bare TiN(100) slab, reaction Mo(NtBu)2(NMe2)2 → Mo(NtBu)2(NMe2)* + NMe2* (Mo(NtBu)2(NMe2)2 = bis(tert-butylimido)bis(dimethylamido)molybdenum) at a full inhibitor layer of butanethiol (bound by BuSH → C4H9S* + ½ H2; 5.6 per nm²), less one molecule per cell,, 1.78 nm² cell, gas at 10 Pa / transition-state theory on r2SCAN+rVV10 (remark: not checked against measurements; a surface atom is drawn up, over an unknown barrier; from a constrained structure, not a true saddle; its electronic state is in doubt; the reference layer relaxed to a lower form; with estimated vibrations) / Arrhenius activation energy at 250 °C, relative to the adsorbed state: 5.34 eV / log10 of the frequency factor for reaction of the adsorbed molecule in s⁻¹ at 250 °C: 8.6 / lg(k/s⁻¹) for the reaction starting from the adsorbed state, 250 °C: -42.9 / log10 of the reactive sticking probability at 250 °C: -56.7
zinc-blende BAs, N at the As position, charge -1, 1 unpaired electron, N relaxed off the site / HSE06 hybrid DFT (remark: from a small supercell, whose images affect the defect strongly) / minimum principal value of the onsite force-constant tensor Φii of the nitrogen atom: 9.7 eV/Å² / N self-force constant in the principal direction of intermediate stiffness: 27.2 eV/Å² / N self-force constant along the stiffest principal axis: 27.2 eV/Å²
bare Si(100), with buckled dimers (p(2×2)), one impact of a neutral 50 eV Ar atom, incident at 75° from the normal, on a line that passes 0.90 Å from Si at the top and 1.96 Å from Si 0.7 Å below the top, slab at 0 K, depths below the host's highest atom, negative above it / r2SCAN molecular dynamics (remark: one trajectory, not a mean) / instantaneous slab kinetic energy (t = 112.8 fs): 4.51 eV / instantaneous slab kinetic energy (t = 153.3 fs): 2.60 eV
acac transfer from adsorbed Al(acac)I2 to the Al/Rh-terminated RhAl(110) surface to leave adsorbed AlI2, acac: acetylacetonate / rev-vdW-DF2 (remark: this method puts whole depositions too far uphill; an adsorbate has partly split; a pose with a barely broken bond is lower) / ΔE of reaction with adsorbates at infinite separation: 1.62 eV